Calculated properties

DFT-HSE06 predicts that a nearest-neighbor Sc<sub>Ga</sub>–Mn<sub>Ga</sub> pair in GaN (charge +2, spin 1, about Cs symmetry, nucleus: Ga with 4 N at 1.92 to 2.06 Å, 3.27 Å from the atom with the most spin, mean of 2 alike) (remark: the isotropic part lacks core polarization) has a smallest-magnitude principal value of the ⁶⁹Ga hyperfine tensor of 25.4 MHz, a gallium-69 hyperfine parameter along the principal axis of second-strongest coupling of 25.4 MHz and a largest-magnitude principal value of the ⁶⁹Ga hyperfine tensor of 29.8 MHz.